rSCAN gives Rb2SeBr4 in I4/mmm, no. 139 (biaxial ε∥ = +2%, (110) plane) a volume of 39 A^3/atom. r²SCAN+D3(BJ) gives Al2GeO5 in Cmcm, no. 63 a volume of 10 A^3/atom. HSE06 predicts that CdIn2SnN4 in I-42m, no. 121 has a volume of 16 A^3/atom. B3PW91 predicts that MnTiF6 in R-3, no. 148 has a volume of 16 A^3/atom.